Simulation summary

S3Se5Sn8 [Cm] by rev-vdW-DF2 => density 5.673 g/cm³, mean distance to the nearest neighbour 2.707 Å, lattice constant a 8.800 Å, lattice constant b 8.281 Å, lattice constant c 11.57 Å, β of the conventional cell 90.04 °
In2S2Te [Cc] by PBEsol => density 4.871 g/cm³, mean distance to the nearest neighbour 2.511 Å, lattice constant a 7.105 Å, lattice constant b 12.03 Å, lattice constant c 7.117 Å, β of the conventional cell 109.3 °
KNa5O8Sb2 [P2] by PBEsol => density 4.212 g/cm³, mean distance to the nearest neighbour 2.137 Å, lattice constant a 5.490 Å, lattice constant b 6.721 Å, lattice constant c 6.007 Å, β of the conventional cell 110.8 °
CSi [Pm] by PBE => density 3.011 g/cm³, mean distance to the nearest neighbour 1.803 Å, lattice constant a 5.439 Å, lattice constant b 3.056 Å, lattice constant c 7.984 Å, β of the conventional cell 90.66 ° [expt.: CSi (4-layer polytype, P63mc): density = 3.2 g/cm³ (ceramic, sintered, mixed 4H/6H, powder with 1.69 wt% O)]
Ga6AsP4N [P1] by PBE => density 4.482 g/cm³, mean distance to the nearest neighbour 2.220 Å, lattice constant a 6.582 Å, lattice constant b 6.582 Å, lattice constant c 6.594 Å, mean distance from N to its 4 nearest neighbours 2.057 Å
Be2BrCl3 [Cm] by PBE+D3(BJ) => density 2.421 g/cm³, mean distance to the nearest neighbour 2.053 Å, lattice constant a 11.30 Å, lattice constant b 5.260 Å, lattice constant c 5.297 Å, β of the conventional cell 117.1 °
Fe4MnCo2Pt [P4/mmm] by PBE => density 10.01 g/cm³, mean distance to the nearest neighbour 2.475 Å, lattice constant a 5.842 Å, lattice constant c 2.873 Å, mean distance from Co to its 8 nearest neighbours 2.518 Å, mean distance from Mn to its 8 nearest neighbours 2.434 Å
CGe3Si4 [P-43m] by PBEsol => density 3.964 g/cm³, mean distance to the nearest neighbour 2.143 Å, lattice constant a 5.234 Å, mean distance from C to its 4 nearest neighbours 2.010 Å, mean distance from Ge to its 4 nearest neighbours 2.364 Å
Ga6Al5InAs3Sb9 [Cm] by r2SCAN => density 4.928 g/cm³, mean distance to the nearest neighbour 2.588 Å, lattice constant a 7.430 Å, lattice constant b 12.87 Å, lattice constant c 14.24 Å, β of the conventional cell 100.0 °
Ge2LuNbO8 [I-4m2] by PBE => density 6.217 g/cm³, mean distance to the nearest neighbour 1.833 Å, lattice constant a 6.790 Å, lattice constant c 6.271 Å, mean distance from Ge to its 4 nearest neighbours 1.770 Å
Cd2MgO6Zn3 [P31m] by PBEsol => density 5.713 g/cm³, mean distance to the nearest neighbour 1.993 Å, lattice constant a 5.798 Å, lattice constant c 5.405 Å, mean distance from Cd to its 4 nearest neighbours 2.165 Å, mean distance from Mg to its 4 nearest neighbours 1.947 Å
F3LaLuN3Y2 [Pm] by PBE => density 6.236 g/cm³, mean distance to the nearest neighbour 2.294 Å, lattice constant a 6.119 Å, lattice constant b 3.645 Å, lattice constant c 7.059 Å, β of the conventional cell 92.41 °